Relaxed structures from a DFT study of these cases:
- bis(acetylacetonato)dioxomolybdenum adsorbed on a full inhibitor layer of (dimethylamino)trimethylsilane (bound by SiMe3(NMe2) + H* → SiC3H9* + C2H7N; 2.7 per nm²) on amorphous Al2O3 with 7.2 OH per nm²
- the reaction O-H* + MoO2(acac)2 → O-MoO2(acac)* + Hacac (MoO2(acac)2 = bis(acetylacetonato)dioxomolybdenum) at a full inhibitor layer of (dimethylamino)trimethylsilane (bound by SiMe3(NMe2) + H* → SiC3H9* + C2H7N; 2.7 per nm²) on amorphous Al2O3 with 7.2 OH per nm²
- the reaction O-[C3H9Si]* + MoO2(acac)2 → O-MoO(acac)2(O[C3H9Si])* (MoO2(acac)2 = bis(acetylacetonato)dioxomolybdenum) at a full inhibitor layer of (dimethylamino)trimethylsilane (bound by SiMe3(NMe2) + H* → SiC3H9* + C2H7N; 2.7 per nm²) on amorphous Al2O3 with 7.2 OH per nm²
- bis(acetylacetonato)dioxomolybdenum adsorbed on a full inhibitor layer of (dimethylamino)trimethylsilane (bound by SiMe3(NMe2) + H* → SiC3H9* + C2H7N; 2.7 per nm²), less one molecule per cell, on amorphous Al2O3 with 7.2 OH per nm²
- the reaction O-H* + MoO2(acac)2 → O-MoO2(acac)* + Hacac (MoO2(acac)2 = bis(acetylacetonato)dioxomolybdenum) at a full inhibitor layer of (dimethylamino)trimethylsilane (bound by SiMe3(NMe2) + H* → SiC3H9* + C2H7N; 2.7 per nm²), less one molecule per cell, on amorphous Al2O3 with 7.2 OH per nm²
- the reaction O-[C3H9Si]* + MoO2(acac)2 → O-MoO(acac)2(O[C3H9Si])* (MoO2(acac)2 = bis(acetylacetonato)dioxomolybdenum) at a full inhibitor layer of (dimethylamino)trimethylsilane (bound by SiMe3(NMe2) + H* → SiC3H9* + C2H7N; 2.7 per nm²), less one molecule per cell, on amorphous Al2O3 with 7.2 OH per nm²

They can include metastable forms and reference structures, such as a clean host or a free molecule. Learned potentials proposed many of the starting structures, and made any amorphous part.

A slab (Al36C16H44MoO67Si2), relaxed in r2SCAN+rVV10 with the first 52 atoms held:
166
Lattice="10.3634 0 0 -0.0736 10.699 0 0 0 30" pbc="T T F"
H 0.559 4.656 6
H 9.607 0.713 6.199
H 5.632 10.403 6.731
O 0.467 5.129 6.829
O 9.748 10.666 6.761
H 9.216 6.821 7.071
O 5.081 10.394 7.52
H 5.85 3.325 7.611
H 1.074 0.032 7.696
O 8.667 6.339 7.703
O 9.895 2.857 7.856
O 7.309 9.059 7.923
O 7.394 1.112 8.008
O 5.21 2.731 8.013
O 2.407 3.369 8.13
Al 9.449 4.684 8.081
Al 1.776 5.05 8.104
O 2.843 6.349 8.106
Al 8.641 10.293 8.097
O 1.708 0.529 8.281
Al 1.059 2.227 8.485
Al 5.694 1.061 8.626
O 7.882 4.029 8.639
O 9.609 8.793 8.656
Al 8.473 2.212 8.85
Al 5.698 9.097 8.78
Al 8.071 7.672 8.858
O 3.776 9.044 9.201
Al 3.864 3.176 9.336
O 0.419 4.942 9.326
O 9.387 0.712 9.424
Al 3.141 7.388 9.432
O 4.031 1.361 9.509
O 6.329 7.542 9.528
Al 2.936 10.63 9.5
O 5.972 10.427 9.972
Al 6.879 4.149 10.114
O 0.801 2.328 10.245
O 5.134 4.168 10.174
Al 10.305 8.272 10.16
O 1.593 7.613 10.329
O 9.011 7.104 10.36
O 7.605 2.534 10.503
O 2.728 4.054 10.619
Al 0.226 0.58 10.739
O 4.096 6.629 10.674
Al 0.954 4.024 10.781
O 1.936 10.629 10.955
O 7.274 5.504 11.122
Al 5.875 6.843 11.183
O 9.971 9.604 11.252
Al 4.009 4.947 11.604
Al 5.889 10.118 11.644
Al 8.886 5.932 11.722
O 10.05 4.545 11.947
Al 8.025 1.817 12.088
Al 1.993 7.274 12.068
O 9.737 1.301 12.22
O 6.37 8.453 12.219
O 2.467 5.643 12.543
O 4.392 10.558 12.505
O 6.875 0.563 12.593
O 5.243 5.966 12.615
O 0.284 7.446 12.656
Al 2.553 10.402 12.675
O 4.516 3.578 12.786
Al 10.104 9.147 12.902
O 2.762 8.541 13.031
O 7.665 3.119 13.194
O 2.32 1.436 13.323
O 8.616 5.944 13.53
O 0.904 10.239 13.521
Al 0.395 1.226 13.735
Al 3.535 2.547 13.8
Al 6.046 3.361 13.773
Al 9.628 4.349 13.831
Al 7.082 8.485 13.906
Al 5.397 0.236 14.028
O 8.828 8.642 13.969
Al 2.248 5.39 14.275
Al 5.174 6.134 14.321
O 0.201 2.895 14.37
Al 9.954 7.025 14.406
O 5.1 1.916 14.51
O 0.548 5.5 14.517
H 1.614 3.341 14.798
O 2.581 3.708 14.779
O 3.508 6.546 14.803
O 6.648 9.995 14.819
O 6.04 4.698 14.915
O 6.492 7.155 14.876
Al 2.879 8.314 14.88
O 3.932 9.958 14.91
O 9.504 0.828 15.023
O 1.03 8.021 15.131
O 8.655 4.16 15.41
Al 7.618 5.625 15.409
Al 8.071 10.66 15.693
Al 9.283 2.529 15.799
O 8.964 6.818 15.943
H 4.007 9.98 15.876
H 0.927 8.136 16.084
O 7.654 1.606 16.333
H 8.666 7.649 16.352
H 6.807 2.009 16.527
O 3.085 8.438 16.662
O 8.486 9.538 16.953
H 2.072 4.771 17.141
H 0.51 5.61 17.106
H 3.19 7.586 17.092
O 4.357 5.489 17.233
O 10.179 2.587 17.281
O 7.027 5.619 17.281
H 1.365 9.58 17.431
H 0.822 0.546 17.565
C 1.211 5.067 17.744
H 5.676 10.362 17.851
C 0.753 10.257 18.029
H 4.01 9.815 18.086
O 5.49 7.755 18.237
Mo 5.622 5.793 18.296
Si 9.383 9.656 18.324
Si 0.371 3.557 18.446
H 1.582 5.743 18.52
H 10.189 7.324 18.546
C 4.961 10.001 18.598
H 2.46 2.273 18.939
H 8.534 1.133 18.995
H 8.583 4.647 19.005
H 1.261 10.346 18.996
H 8.537 7.429 19.108
C 9.491 7.957 19.098
C 5.449 8.7 19.119
O 5.711 4.054 19.221
H 4.924 0.039 19.39
C 8.626 0.165 19.494
C 1.599 2.621 19.518
C 9.346 4.116 19.576
O 3.991 6.094 19.768
H 7.559 10.525 19.793
H 1.13 1.747 19.976
H 6.23 1.751 19.98
H 8.875 3.259 20.064
O 6.636 6.322 20.144
H 9.858 8.026 20.128
H 1.972 3.26 20.323
H 9.22 0.31 20.403
C 5.355 3.642 20.401
H 9.702 4.796 20.356
C 5.864 8.526 20.43
C 6.039 2.394 20.837
C 3.718 5.436 20.801
C 6.529 7.366 20.854
H 1.645 5.771 21.016
H 5.817 9.375 21.095
H 7.018 2.662 21.243
C 4.428 4.277 21.198
H 5.473 1.865 21.602
C 2.553 5.917 21.609
H 2.652 6.991 21.777
H 8.25 7.051 22.036
H 4.153 3.798 22.126
C 7.204 7.322 22.188
H 2.449 5.391 22.556
H 7.14 8.268 22.72
H 6.752 6.528 22.787

A slab (Al36C16H44MoO67Si2), relaxed in r2SCAN+rVV10 with the first 52 atoms held:
166
Lattice="10.3634 0 0 -0.0736 10.699 0 0 0 30" pbc="T T F"
H 0.559 4.656 6
H 9.607 0.713 6.199
H 5.632 10.403 6.731
O 0.467 5.129 6.829
O 9.748 10.666 6.761
H 9.216 6.821 7.071
O 5.081 10.394 7.52
H 5.85 3.325 7.611
H 1.074 0.032 7.696
O 8.667 6.339 7.703
O 9.895 2.857 7.856
O 7.309 9.059 7.923
O 7.394 1.112 8.008
O 5.21 2.731 8.013
O 2.407 3.369 8.13
Al 9.449 4.684 8.081
Al 1.776 5.05 8.104
O 2.843 6.349 8.106
Al 8.641 10.293 8.097
O 1.708 0.529 8.281
Al 1.059 2.227 8.485
Al 5.694 1.061 8.626
O 7.882 4.029 8.639
O 9.609 8.793 8.656
Al 8.473 2.212 8.85
Al 5.698 9.097 8.78
Al 8.071 7.672 8.858
O 3.776 9.044 9.201
Al 3.864 3.176 9.336
O 0.419 4.942 9.326
O 9.387 0.712 9.424
Al 3.141 7.388 9.432
O 4.031 1.361 9.509
O 6.329 7.542 9.528
Al 2.936 10.63 9.5
O 5.972 10.427 9.972
Al 6.879 4.149 10.114
O 0.801 2.328 10.245
O 5.134 4.168 10.174
Al 10.305 8.272 10.16
O 1.593 7.613 10.329
O 9.011 7.104 10.36
O 7.605 2.534 10.503
O 2.728 4.054 10.619
Al 0.226 0.58 10.739
O 4.096 6.629 10.674
Al 0.954 4.024 10.781
O 1.936 10.629 10.955
O 7.274 5.504 11.122
Al 5.875 6.843 11.183
O 9.971 9.604 11.252
Al 4.009 4.947 11.604
Al 5.891 10.116 11.644
Al 8.885 5.934 11.722
O 10.05 4.546 11.946
Al 8.025 1.816 12.088
Al 1.992 7.274 12.068
O 9.737 1.301 12.22
O 6.372 8.452 12.22
O 2.466 5.643 12.542
O 4.393 10.556 12.503
O 6.877 0.561 12.595
O 5.242 5.968 12.615
O 0.282 7.446 12.657
Al 2.554 10.401 12.676
O 4.515 3.579 12.785
Al 10.104 9.148 12.903
O 2.76 8.54 13.031
O 7.664 3.118 13.192
O 2.319 1.439 13.318
O 8.616 5.948 13.53
O 0.905 10.24 13.521
Al 0.399 1.229 13.732
Al 3.533 2.549 13.798
Al 6.046 3.358 13.774
Al 9.63 4.352 13.829
Al 7.081 8.483 13.907
Al 5.396 0.236 14.027
O 8.827 8.648 13.974
Al 2.247 5.392 14.275
Al 5.172 6.134 14.321
O 0.205 2.898 14.369
Al 9.951 7.026 14.409
O 5.096 1.915 14.508
O 0.548 5.503 14.518
H 1.612 3.343 14.795
O 2.581 3.71 14.779
O 3.505 6.549 14.801
O 6.645 9.994 14.823
O 6.038 4.698 14.91
O 6.49 7.153 14.878
Al 2.876 8.316 14.882
O 3.919 9.968 14.904
O 9.511 0.831 15.023
O 1.025 8.023 15.132
O 8.657 4.161 15.404
Al 7.615 5.619 15.409
Al 8.078 10.66 15.686
Al 9.285 2.533 15.797
O 8.956 6.816 15.947
H 3.967 10.01 15.871
H 0.918 8.154 16.082
O 7.658 1.609 16.312
H 8.661 7.646 16.359
H 6.826 1.998 16.584
O 3.082 8.453 16.661
O 8.494 9.551 16.958
H 2.035 4.806 17.132
H 0.472 5.643 17.12
H 3.152 7.606 17.108
O 4.343 5.492 17.206
O 10.17 2.603 17.287
O 7.02 5.57 17.281
H 1.382 9.607 17.41
H 5.702 10.149 17.354
H 0.84 0.576 17.53
C 1.181 5.096 17.746
C 0.772 10.291 18.003
O 5.543 7.765 18.102
H 4.104 10.009 18.083
Mo 5.605 5.805 18.27
Si 9.403 9.699 18.319
C 5.176 10.058 18.307
Si 0.358 3.578 18.45
H 1.559 5.766 18.524
H 10.238 7.386 18.584
H 5.484 0.203 18.948
H 2.468 2.324 18.901
C 5.558 8.762 18.92
H 8.578 1.197 18.95
H 8.555 4.627 19.023
H 1.283 10.39 18.967
H 8.576 7.465 19.12
C 9.52 8.011 19.12
O 5.594 4.103 19.272
C 8.673 0.242 19.475
C 1.619 2.662 19.504
C 9.338 4.126 19.595
O 3.967 6.253 19.699
H 7.612 10.623 19.809
H 1.178 1.784 19.981
H 8.89 3.282 20.125
O 6.609 6.392 20.1
H 9.87 8.097 20.154
H 2.004 3.316 20.292
H 9.696 4.84 20.343
C 5.924 8.639 20.253
H 9.294 0.408 20.361
H 4.955 1.668 20.506
H 6.644 2.197 20.498
C 5.192 3.761 20.458
C 3.676 5.673 20.773
C 6.517 7.472 20.757
C 5.654 2.413 20.898
H 5.91 9.525 20.87
H 1.602 5.955 21.027
C 4.336 4.509 21.236
C 2.523 6.233 21.548
H 2.575 7.322 21.543
H 5.655 2.332 21.984
H 8.195 7.196 22.008
C 7.143 7.465 22.116
H 4.033 4.091 22.186
H 2.477 5.852 22.566
H 7.058 8.424 22.622
H 6.673 6.682 22.717

A slab (Al36C6H30O61Si2), relaxed in r2SCAN+rVV10 with the first 52 atoms held:
135
Lattice="10.3634 0 0 -0.0736 10.699 0 0 0 27.5" pbc="T T F"
H 0.559 4.656 6
H 9.607 0.713 6.199
H 5.632 10.403 6.731
O 0.467 5.129 6.829
O 9.748 10.666 6.761
H 9.216 6.821 7.071
O 5.081 10.394 7.52
H 5.85 3.325 7.611
H 1.074 0.032 7.696
O 8.667 6.339 7.703
O 9.895 2.857 7.856
O 7.309 9.059 7.923
O 7.394 1.112 8.008
O 5.21 2.731 8.013
O 2.407 3.369 8.13
Al 9.449 4.684 8.081
Al 1.776 5.05 8.104
O 2.843 6.349 8.106
Al 8.641 10.293 8.097
O 1.708 0.529 8.281
Al 1.059 2.227 8.485
Al 5.694 1.061 8.626
O 7.882 4.029 8.639
O 9.609 8.793 8.656
Al 8.473 2.212 8.85
Al 5.698 9.097 8.78
Al 8.071 7.672 8.858
O 3.776 9.044 9.201
Al 3.864 3.176 9.336
O 0.419 4.942 9.326
O 9.387 0.712 9.424
Al 3.141 7.388 9.432
O 4.031 1.361 9.509
O 6.329 7.542 9.528
Al 2.936 10.63 9.5
O 5.972 10.427 9.972
Al 6.879 4.149 10.114
O 0.801 2.328 10.245
O 5.134 4.168 10.174
Al 10.305 8.272 10.16
O 1.593 7.613 10.329
O 9.011 7.104 10.36
O 7.605 2.534 10.503
O 2.728 4.054 10.619
Al 0.226 0.58 10.739
O 4.096 6.629 10.674
Al 0.954 4.024 10.781
O 1.936 10.629 10.955
O 7.274 5.504 11.122
Al 5.875 6.843 11.183
O 9.971 9.604 11.252
Al 4.009 4.947 11.604
Al 5.879 10.122 11.642
Al 8.892 5.928 11.702
O 10.067 4.554 11.955
Al 8.006 1.816 12.092
Al 1.995 7.277 12.081
O 9.728 1.313 12.203
O 6.37 8.454 12.197
O 4.381 10.546 12.504
O 6.873 0.553 12.585
O 2.476 5.649 12.566
O 5.237 5.973 12.618
O 0.285 7.441 12.672
Al 2.548 10.397 12.687
O 4.491 3.602 12.81
Al 10.1 9.143 12.902
O 2.753 8.529 13.07
O 7.604 3.119 13.174
O 2.299 1.442 13.299
O 8.627 5.937 13.507
O 0.893 10.239 13.524
Al 0.378 1.226 13.716
Al 3.506 2.548 13.798
Al 6.013 3.341 13.809
Al 9.705 4.351 13.826
Al 7.075 8.519 13.876
Al 5.36 0.233 14.045
O 8.825 8.62 13.965
Al 2.26 5.391 14.3
Al 5.145 6.152 14.321
O 0.219 2.891 14.36
O 5.059 1.913 14.5
O 0.559 5.529 14.54
Al 9.962 7.055 14.451
H 1.623 3.337 14.848
O 2.581 3.71 14.807
O 6.502 7.152 14.802
O 6.624 9.995 14.798
O 9.433 0.84 14.948
O 6.039 4.725 14.93
O 3.502 6.543 14.874
Al 2.863 8.337 14.94
O 3.885 10.002 14.914
Al 7.654 5.632 15.09
O 0.999 8.054 15.188
O 8.65 4.163 15.345
Al 8.042 10.658 15.695
Al 9.253 2.517 15.768
O 8.862 6.76 15.938
H 3.917 10.063 15.885
H 0.832 8.383 16.08
O 7.624 1.612 16.295
H 8.554 7.599 16.332
O 3.106 8.553 16.686
O 8.461 9.475 16.879
H 7.041 1.871 17.009
H 0.63 5.603 17.124
O 10.174 2.569 17.223
H 3.052 7.794 17.267
H 2.093 4.69 17.548
H 0.657 0.311 17.901
C 1.127 5.044 17.921
H 1.124 9.325 17.967
H 8.249 4.781 18.265
Si 9.026 9.562 18.429
C 0.456 10.06 18.428
Si 0.057 3.598 18.457
H 9.383 7.121 18.647
H 1.318 5.725 18.756
H 8.321 1.135 18.986
C 8.771 4.25 19.067
H 7.778 7.564 19.229
C 8.825 7.879 19.2
H 6.957 10.649 19.282
C 8.104 0.136 19.369
H 8.128 3.435 19.411
H 1.848 2.25 19.524
H 0.815 10.205 19.451
C 0.913 2.706 19.858
H 8.885 4.949 19.898
H 9.199 7.878 20.227
H 0.285 1.91 20.266
H 8.354 0.133 20.434
H 1.148 3.396 20.673

A slab (Al36C6H30O61Si2), relaxed in r2SCAN+rVV10 with the first 52 atoms held:
135
Lattice="10.3634 0 0 -0.0736 10.699 0 0 0 27.5" pbc="T T F"
H 0.559 4.656 6
H 9.607 0.713 6.199
H 5.632 10.403 6.731
O 0.467 5.129 6.829
O 9.748 10.666 6.761
H 9.216 6.821 7.071
O 5.081 10.394 7.52
H 5.85 3.325 7.611
H 1.074 0.032 7.696
O 8.667 6.339 7.703
O 9.895 2.857 7.856
O 7.309 9.059 7.923
O 7.394 1.112 8.008
O 5.21 2.731 8.013
O 2.407 3.369 8.13
Al 9.449 4.684 8.081
Al 1.776 5.05 8.104
O 2.843 6.349 8.106
Al 8.641 10.293 8.097
O 1.708 0.529 8.281
Al 1.059 2.227 8.485
Al 5.694 1.061 8.626
O 7.882 4.029 8.639
O 9.609 8.793 8.656
Al 8.473 2.212 8.85
Al 5.698 9.097 8.78
Al 8.071 7.672 8.858
O 3.776 9.044 9.201
Al 3.864 3.176 9.336
O 0.419 4.942 9.326
O 9.387 0.712 9.424
Al 3.141 7.388 9.432
O 4.031 1.361 9.509
O 6.329 7.542 9.528
Al 2.936 10.63 9.5
O 5.972 10.427 9.972
Al 6.879 4.149 10.114
O 0.801 2.328 10.245
O 5.134 4.168 10.174
Al 10.305 8.272 10.16
O 1.593 7.613 10.329
O 9.011 7.104 10.36
O 7.605 2.534 10.503
O 2.728 4.054 10.619
Al 0.226 0.58 10.739
O 4.096 6.629 10.674
Al 0.954 4.024 10.781
O 1.936 10.629 10.955
O 7.274 5.504 11.122
Al 5.875 6.843 11.183
O 9.971 9.604 11.252
Al 4.009 4.947 11.604
Al 5.879 10.122 11.642
Al 8.892 5.927 11.702
O 10.067 4.554 11.955
Al 8.006 1.815 12.092
Al 1.995 7.278 12.082
O 9.728 1.312 12.204
O 6.368 8.454 12.197
O 4.382 10.545 12.505
O 6.874 0.552 12.585
O 2.477 5.65 12.566
O 5.237 5.973 12.618
O 0.286 7.442 12.674
Al 2.548 10.398 12.688
O 4.49 3.602 12.81
Al 10.099 9.144 12.902
O 2.754 8.529 13.071
O 7.603 3.118 13.174
O 2.299 1.442 13.3
O 8.628 5.937 13.507
O 0.893 10.239 13.525
Al 0.378 1.226 13.717
Al 3.506 2.548 13.798
Al 6.013 3.341 13.809
Al 9.706 4.351 13.827
Al 7.075 8.52 13.876
Al 5.36 0.233 14.045
O 8.825 8.621 13.965
Al 2.261 5.391 14.3
Al 5.146 6.152 14.321
O 0.218 2.89 14.361
O 5.059 1.913 14.5
O 0.56 5.529 14.541
Al 9.963 7.056 14.451
O 2.582 3.711 14.808
O 6.502 7.152 14.802
O 6.623 9.994 14.799
O 9.432 0.839 14.948
H 1.625 3.338 14.851
O 6.04 4.725 14.93
O 3.502 6.543 14.875
Al 2.863 8.337 14.94
O 3.885 10.002 14.915
Al 7.654 5.632 15.09
O 1 8.053 15.189
O 8.65 4.164 15.345
Al 8.041 10.659 15.696
Al 9.252 2.517 15.767
O 8.863 6.76 15.938
H 3.916 10.063 15.886
H 0.835 8.374 16.085
O 7.623 1.613 16.293
H 8.554 7.6 16.332
O 3.105 8.553 16.687
O 8.46 9.477 16.881
H 7.037 1.874 17.004
H 0.635 5.599 17.128
O 10.171 2.57 17.223
H 3.06 7.792 17.266
H 2.089 4.682 17.57
H 0.651 0.326 17.908
C 1.12 5.041 17.933
H 1.126 9.343 17.955
H 8.244 4.798 18.237
Si 9.029 9.562 18.43
C 0.457 10.069 18.426
Si 0.039 3.6 18.459
H 9.399 7.122 18.642
H 1.305 5.724 18.767
H 8.298 1.128 18.986
C 8.745 4.255 19.044
H 7.792 7.557 19.225
C 8.837 7.876 19.197
H 6.958 10.623 19.311
C 8.104 0.127 19.378
H 8.091 3.441 19.366
H 0.819 10.205 19.449
H 1.814 2.254 19.557
C 0.872 2.709 19.874
H 8.846 4.945 19.884
H 9.212 7.875 20.224
H 0.239 1.913 20.271
H 8.373 0.136 20.438
H 1.092 3.4 20.692

A slab (Al36C16H44MoO67Si2), relaxed in r2SCAN+rVV10 with the first 52 atoms held:
166
Lattice="10.3634 0 0 -0.0736 10.699 0 0 0 30" pbc="T T F"
H 0.559 4.656 6
H 9.607 0.713 6.199
H 5.632 10.403 6.731
O 0.467 5.129 6.829
O 9.748 10.666 6.761
H 9.216 6.821 7.071
O 5.081 10.394 7.52
H 5.85 3.325 7.611
H 1.074 0.032 7.696
O 8.667 6.339 7.703
O 9.895 2.857 7.856
O 7.309 9.059 7.923
O 7.394 1.112 8.008
O 5.21 2.731 8.013
O 2.407 3.369 8.13
Al 9.449 4.684 8.081
Al 1.776 5.05 8.104
O 2.843 6.349 8.106
Al 8.641 10.293 8.097
O 1.708 0.529 8.281
Al 1.059 2.227 8.485
Al 5.694 1.061 8.626
O 7.882 4.029 8.639
O 9.609 8.793 8.656
Al 8.473 2.212 8.85
Al 5.698 9.097 8.78
Al 8.071 7.672 8.858
O 3.776 9.044 9.201
Al 3.864 3.176 9.336
O 0.419 4.942 9.326
O 9.387 0.712 9.424
Al 3.141 7.388 9.432
O 4.031 1.361 9.509
O 6.329 7.542 9.528
Al 2.936 10.63 9.5
O 5.972 10.427 9.972
Al 6.879 4.149 10.114
O 0.801 2.328 10.245
O 5.134 4.168 10.174
Al 10.305 8.272 10.16
O 1.593 7.613 10.329
O 9.011 7.104 10.36
O 7.605 2.534 10.503
O 2.728 4.054 10.619
Al 0.226 0.58 10.739
O 4.096 6.629 10.674
Al 0.954 4.024 10.781
O 1.936 10.629 10.955
O 7.274 5.504 11.122
Al 5.875 6.843 11.183
O 9.971 9.604 11.252
Al 4.009 4.947 11.604
Al 5.892 10.117 11.637
Al 8.889 5.924 11.706
O 10.066 4.553 11.958
Al 8.012 1.814 12.09
Al 1.994 7.276 12.078
O 9.731 1.311 12.205
O 6.377 8.447 12.194
O 4.389 10.544 12.476
O 6.883 0.549 12.583
O 2.474 5.649 12.565
O 5.235 5.975 12.62
O 0.292 7.453 12.689
Al 2.555 10.401 12.699
O 4.494 3.598 12.794
Al 10.094 9.153 12.903
O 2.754 8.528 13.058
O 7.618 3.117 13.176
O 2.29 1.45 13.288
O 8.626 5.934 13.516
O 0.892 10.238 13.54
Al 0.369 1.225 13.725
Al 3.502 2.553 13.78
Al 6.016 3.337 13.787
Al 9.696 4.347 13.837
Al 7.075 8.508 13.874
Al 5.348 0.229 14.024
O 8.826 8.625 13.972
Al 2.259 5.407 14.302
Al 5.15 6.147 14.327
O 0.217 2.888 14.382
O 5.053 1.909 14.477
O 0.555 5.529 14.538
Al 9.967 7.059 14.453
H 1.608 3.342 14.818
O 2.576 3.716 14.788
O 6.507 7.145 14.805
O 3.781 10.036 14.848
O 6.591 9.975 14.789
O 9.402 0.842 14.941
O 6.044 4.714 14.911
O 3.506 6.566 14.859
Al 2.873 8.352 14.917
Al 7.65 5.634 15.112
O 1.042 8.041 15.228
O 8.643 4.159 15.365
Al 8.013 10.644 15.688
Al 9.221 2.504 15.784
H 3.811 10.381 15.777
O 8.874 6.767 15.944
H 0.899 8.169 16.175
O 7.592 1.587 16.296
H 8.555 7.602 16.339
O 3.162 8.418 16.726
H 5.494 3.304 16.832
O 8.474 9.47 16.868
H 6.954 1.79 16.983
H 0.522 5.576 17.083
H 3.809 3.431 17.234
H 2.024 4.651 17.155
O 4.444 0.026 17.31
O 10.128 2.529 17.253
C 4.798 3.264 17.671
C 1.17 4.997 17.744
H 0.716 0.24 17.832
H 1.068 9.212 17.946
H 4.797 2.281 18.14
O 5.387 5.514 18.075
O 5.637 8.443 18.132
Mo 4.115 9.18 18.064
Si 0.209 3.547 18.434
Si 9.02 9.56 18.417
C 0.474 10.016 18.393
H 1.565 5.666 18.512
C 5.109 4.35 18.628
H 8.4 4.729 18.628
H 9.483 7.146 18.724
H 5.539 6.164 18.84
H 8.362 1.156 18.951
H 2.139 2.151 19.173
H 7.831 7.529 19.235
C 8.861 7.89 19.23
C 9.054 4.197 19.326
O 3.022 7.911 19.339
H 6.986 10.688 19.277
C 8.136 0.166 19.354
H 0.856 10.161 19.409
C 1.286 2.626 19.667
H 8.476 3.383 19.773
O 4.01 10.318 19.817
C 5.113 4.18 19.992
H 9.309 4.901 20.122
H 0.719 1.842 20.177
H 9.194 7.948 20.271
H 8.401 0.17 20.416
H 4.914 3.197 20.394
H 1.676 3.313 20.426
O 5.639 6.422 20.419
H 1.049 6.581 20.59
C 2.707 7.901 20.572
H 2.61 5.789 20.742
C 5.426 5.271 20.857
C 3.574 10.133 21.005
C 2.033 6.66 21.061
C 2.939 8.974 21.434
H 3.252 1.432 21.569
C 3.852 0.592 21.93
H 4.899 0.899 21.892
H 1.913 6.659 22.142
C 5.534 5.016 22.337
H 2.617 8.902 22.462
H 6.562 4.72 22.561
H 4.877 4.209 22.662
H 5.322 5.931 22.889
H 3.568 0.358 22.954

A slab (Al36C11H36MoO65Si2), relaxed in r2SCAN+rVV10 with the first 52 atoms held:
151
Lattice="10.3634 0 0 -0.0736 10.699 0 0 0 30" pbc="T T F"
H 0.559 4.656 6
H 9.607 0.713 6.199
H 5.632 10.403 6.731
O 0.467 5.129 6.829
O 9.748 10.666 6.761
H 9.216 6.821 7.071
O 5.081 10.394 7.52
H 5.85 3.325 7.611
H 1.074 0.032 7.696
O 8.667 6.339 7.703
O 9.895 2.857 7.856
O 7.309 9.059 7.923
O 7.394 1.112 8.008
O 5.21 2.731 8.013
O 2.407 3.369 8.13
Al 9.449 4.684 8.081
Al 1.776 5.05 8.104
O 2.843 6.349 8.106
Al 8.641 10.293 8.097
O 1.708 0.529 8.281
Al 1.059 2.227 8.485
Al 5.694 1.061 8.626
O 7.882 4.029 8.639
O 9.609 8.793 8.656
Al 8.473 2.212 8.85
Al 5.698 9.097 8.78
Al 8.071 7.672 8.858
O 3.776 9.044 9.201
Al 3.864 3.176 9.336
O 0.419 4.942 9.326
O 9.387 0.712 9.424
Al 3.141 7.388 9.432
O 4.031 1.361 9.509
O 6.329 7.542 9.528
Al 2.936 10.63 9.5
O 5.972 10.427 9.972
Al 6.879 4.149 10.114
O 0.801 2.328 10.245
O 5.134 4.168 10.174
Al 10.305 8.272 10.16
O 1.593 7.613 10.329
O 9.011 7.104 10.36
O 7.605 2.534 10.503
O 2.728 4.054 10.619
Al 0.226 0.58 10.739
O 4.096 6.629 10.674
Al 0.954 4.024 10.781
O 1.936 10.629 10.955
O 7.274 5.504 11.122
Al 5.875 6.843 11.183
O 9.971 9.604 11.252
Al 4.009 4.947 11.604
Al 5.877 10.123 11.641
Al 8.89 5.922 11.705
O 10.069 4.552 11.957
Al 8.007 1.818 12.094
Al 2 7.28 12.081
O 9.728 1.309 12.205
O 6.374 8.455 12.184
O 4.377 10.541 12.506
O 6.867 0.561 12.575
O 2.477 5.651 12.564
O 5.236 5.97 12.615
O 0.299 7.452 12.685
Al 2.541 10.404 12.685
O 4.496 3.597 12.807
Al 10.099 9.15 12.901
O 2.752 8.538 13.07
O 7.61 3.117 13.182
O 2.297 1.44 13.303
O 8.637 5.934 13.512
O 0.891 10.239 13.535
Al 0.364 1.224 13.73
Al 3.505 2.549 13.794
Al 6.016 3.335 13.815
Al 9.705 4.352 13.837
Al 7.087 8.515 13.86
Al 5.358 0.225 14.041
O 8.836 8.616 13.966
Al 2.266 5.4 14.302
Al 5.159 6.148 14.322
O 0.214 2.888 14.375
O 5.05 1.902 14.497
O 0.564 5.532 14.541
Al 9.97 7.061 14.452
H 1.619 3.342 14.838
O 2.58 3.715 14.795
O 6.522 7.146 14.771
O 6.622 9.983 14.77
O 9.406 0.839 14.949
O 6.044 4.72 14.93
O 3.515 6.56 14.854
Al 2.87 8.335 14.924
O 3.886 9.959 14.94
Al 7.655 5.641 15.109
O 1.037 8.046 15.222
O 8.652 4.17 15.361
Al 8.007 10.661 15.702
Al 9.223 2.511 15.777
O 8.877 6.77 15.944
H 4.049 10.14 15.89
H 0.911 8.153 16.174
O 7.582 1.616 16.273
H 8.551 7.603 16.339
O 3.1 8.341 16.745
O 8.449 9.488 16.887
H 6.946 1.845 16.953
H 0.662 5.485 17.014
O 10.13 2.521 17.245
H 2.145 4.581 17.376
O 5.033 10.036 17.471
O 5.549 7.303 17.607
C 1.207 4.955 17.799
H 0.727 0.103 17.927
Mo 4.413 8.508 17.984
H 1.003 9.07 18.12
Si 0.149 3.552 18.44
H 8.367 4.808 18.453
Si 8.938 9.581 18.453
C 0.415 9.906 18.508
H 1.468 5.681 18.572
H 9.153 7.14 18.808
H 8.416 1.228 18.886
H 7.038 0.155 19.239
C 8.953 4.263 19.199
H 7.514 7.679 19.161
C 8.121 0.273 19.324
O 2.967 7.795 19.307
C 8.569 7.943 19.264
H 1.985 2.155 19.373
H 0.757 10.081 19.534
H 8.319 3.476 19.615
C 1.087 2.63 19.774
O 5.234 8.992 19.868
H 9.177 4.966 20.007
H 0.468 1.847 20.221
H 8.81 7.965 20.332
H 8.381 0.304 20.387
H 0.7 7.378 20.354
H 1.398 3.307 20.576
C 2.77 7.805 20.572
H 1.663 6.043 20.96
C 1.519 7.126 21.026
C 4.873 8.912 21.083
C 3.654 8.364 21.488
H 6.104 10.466 21.833
H 6.782 8.858 21.996
H 1.266 7.383 22.052
C 5.857 9.433 22.082
H 3.41 8.336 22.54
H 5.48 9.373 23.101
